{"formula": "α-cristobalite SiO2(101) at a single-silanol coverage of 4.9 groups/nm²", "case": "etch step (*O)3SiF + H2O(g) → (*O)2SiF(OH) + *OH (H2O breaking the Si-O back bond; biaxially strained by +2%), 1.70 nm² cell", "xc": "HSE06-D3(BJ)//r2SCAN+rVV10 with a ωB97M-V cluster correction", "remark": "r2SCAN+rVV10 missed its lab check on barriers; a higher saddle may lie on the way", "Ea (from the adsorbed state) [eV]": 1.76, "transition-state energy relative to the separated reactants [eV]": 1.09, "Ea,rev [eV]": 0.77}